Compound & Case & Theory & Remark & Result \\
\hline
short-circuited W(110)/Pca2_1-Hf0.5Zr0.5O2(001)/W(110) heterostructure & 8 cation planes thick, ordered alloy, bcc W strained to fit the film, abrupt single-domain model, polarization counted from cubic fluorite, with 1/2 O added for each outermost cation at its top interface, at the bottom electrode & LDA on r²SCAN+rVV10 geometries & the same calculation in r2SCAN+rVV10 missed its lab check; includes any change in the interface's bonding & ΔΦ_B for electrons (P away from electrode − P toward electrode) -0.45 eV \\
orthorhombic (Pca2_1) Hf0.5Zr0.5O2(001) ferroelectric capacitor with N-terminated TiN(111) electrodes at zero bias & 8 cation planes thick, ordered alloy, rock-salt TiN strained to fit the film, abrupt single-domain model, polarization counted from cubic fluorite, with 1/2 O added for each outermost cation at its top interface, at the top electrode & TASK on r²SCAN+rVV10 geometries & the same calculation in r2SCAN+rVV10 missed its lab check; an electrode reconstructed; includes any change in the interface's bonding & ΔΦ_B for electrons (P away from electrode − P toward electrode) 0.54 eV \\
short-circuited Cr(110)/Pca2_1-Hf0.5Zr0.5O2(001)/Cr(110) heterostructure & 8-cation-layer monodomain ordered-alloy film, abrupt interfaces, body-centered cubic chromium strained to match, cubic fluorite as the polarization reference & PBEsol on r²SCAN+rVV10 geometries & the same calculation in r2SCAN+rVV10 missed its lab check; the electrode is strained by up to 5.4%; includes any change in the interface's bonding & ΔΦ_B for electrons (P away from electrode − P toward electrode) -0.29 eV \\
short-circuited Mo(110)/Pca2_1-Hf0.5Zr0.5O2(001)/Mo(110) heterostructure & 8 cation planes thick, ordered alloy, bcc Mo strained to fit the film, single domain, polarization counted from cubic fluorite, with Ge in place of all the outermost cations at its top interface, at the bottom electrode & RPBE on r²SCAN+rVV10 geometries & the same calculation in r2SCAN+rVV10 missed its lab check; an interface reacted; includes any change in the interface's bonding & ΔΦ_B for electrons (P away from electrode − P toward electrode) 0.04 eV \\
VN(001)/P4mm-PbZr0.5Ti0.5O3(001)/VN(001) capacitor under short-circuit boundary conditions & 17 cation planes thick, ending in (Zr,Ti)O2, ordered alloy, rock-salt VN strained to fit the film, abrupt single-domain model & LDA on r²SCAN+rVV10 geometries & the same calculation in r2SCAN+rVV10 missed its lab check; sensitive to spin; carriers spilled into the film in r2SCAN+rVV10, so barriers and fields reflect a pinned band edge, not the interface; includes any change in the interface's bonding & ΔΦ_B for electrons (P away from electrode − P toward electrode) 0.63 eV \\
wurtzite-type Zn0.67Mg0.33O(0001) capacitor with Si-terminated NiSi2(111) electrodes at zero bias & N = 8 cation planes, ordered alloy, minority cation in zigzag chains, fluorite-type NiSi2 strained to the film, abrupt monodomain model & RPBE on r²SCAN+rVV10 geometries & the same calculation in r2SCAN+rVV10 missed its lab check; carriers spilled into the film in r2SCAN+rVV10, so barriers and fields reflect a pinned band edge, not the interface; includes any change in the interface's bonding & ΔΦ_B for electrons (P away from electrode − P toward electrode) 0.03 eV \\
a shorted capacitor of polar (Pca21) HfO2 (001) between NiO2-ended LaNiO3(001) electrodes & 8 cation planes thick, cubic perovskite LaNiO3 strained to fit the film, abrupt single-domain model, polarization counted from cubic fluorite & PBEsol with a finer k-mesh on r²SCAN+rVV10 geometries & the same calculation in r2SCAN+rVV10 missed its lab check; the electrode is strained by up to 6.6%; an electrode reconstructed; sensitive to spin; a band edge is near the Fermi level in r2SCAN+rVV10, so carriers may spill into the film; includes any change in the interface's bonding & ΔΦ_B for electrons (P away from electrode − P toward electrode) -0.02 eV \\
wurtzite-type ZnO(0001) capacitor with Ta-terminated TaC(111) electrodes at zero bias & B1-phase TaC strained in plane to the film's lattice parameters, 8 cation layers in the film, monodomain & PBEsol on r²SCAN+rVV10 geometries & the same calculation in r2SCAN+rVV10 missed its lab check; an interface reacted; sensitive to the k-mesh; carriers spilled into the film in r2SCAN+rVV10, so barriers and fields reflect a pinned band edge, not the interface; includes any change in the interface's bonding & ΔΦ_B for electrons (P away from electrode − P toward electrode) -0.72 eV \\
(0001)-oriented wurtzite Al0.75Y0.25N between shorted (111)-oriented nickel electrodes & single-domain film of 8 cation layers, minority cations ordered in zigzag chains, sharp interfaces, fcc Ni electrodes strained to the film lattice & LDA on r²SCAN+rVV10 geometries & the same calculation in r2SCAN+rVV10 missed its lab check; includes any change in the interface's bonding & ΔΦ_B for electrons (P away from electrode − P toward electrode) -0.35 eV \\
Ti(0001)/w-Zn0.67Mg0.33O(0001)/Ti(0001) junction in short circuit & 8-cation-layer film, minority cations ordered in zigzag chains, hcp-Ti electrodes strained to the film lattice, monodomain & r²SCAN+rVV10 & this method missed its lab check; an electrode reconstructed; an interface reacted; a band edge is near the Fermi level in r2SCAN+rVV10, so carriers may spill into the film; includes any change in the interface's bonding & ΔΦ_B for electrons (P away from electrode − P toward electrode) -0.26 eV; effective interfacial screening length -0.014 angstrom \\
a shorted capacitor of wurtzite Al0.67Sc0.33N (0001) between Mo(110) electrodes & 8 cation planes thick, ordered alloy with zigzag chains of the rarer cation, bcc Mo strained to fit the film, abrupt single-domain model, with 1/3 N added for each outermost cation at its top interface, at the top electrode & LDA on r²SCAN+rVV10 geometries & the same calculation in r2SCAN+rVV10 missed its lab check; an electrode reconstructed; includes any change in the interface's bonding & ΔΦ_B for electrons (P away from electrode − P toward electrode) -0.36 eV \\
a shorted capacitor of wurtzite Al0.67Sc0.33N (0001) between Pt(111) electrodes & 8 cation planes thick, ordered alloy with zigzag chains of the rarer cation, fcc Pt strained to fit the film, single domain, with 1/3 F added for each outermost cation at its top interface, at the top electrode & spin-polarized r²SCAN+rVV10 on geometries relaxed without spin & the same calculation in r2SCAN+rVV10 missed its lab check; an interface reacted; includes any change in the interface's bonding & ΔΦ_B for electrons (P away from electrode − P toward electrode) 1.13 eV \\